Computed values

HfB2 (P6/mmm), C at a vacancy trap on the Hf sublattice, C coordinated to 3 B, host B in off-lattice positions by r²SCAN+rVV10 on rescaled r²SCAN geometries (remark: not checked against measurements) -> interstitial C–vacancy binding energy without zero-point correction (positive = attractive) 1.31 eV, energy released when the vacancy captures an interstitial C atom (positive if exothermic, with r²SCAN zero-point correction) 1.36 eV
NiSi2 (Fm-3m), C at a vacancy trap on the Ni sublattice, C at a site neighboring 4 Si by DFT-r2SCAN (remark: not checked against measurements) -> interstitial C–vacancy binding energy without zero-point correction (positive = attractive) 1.58 eV, ZPE-corrected binding energy of interstitial carbon to the vacancy (positive for attraction) 1.58 eV
Zr (P63/mmc), C trapped at a vacancy, C next to 6 Zr by r²SCAN+rVV10 on rescaled r²SCAN geometries (remark: not checked against measurements; a site further from the vacancy may bind it more) -> interstitial C–vacancy binding energy without zero-point correction (positive = attractive) -0.07 eV, energy released when the vacancy captures an interstitial C atom (positive if exothermic, with r²SCAN zero-point correction) -0.07 eV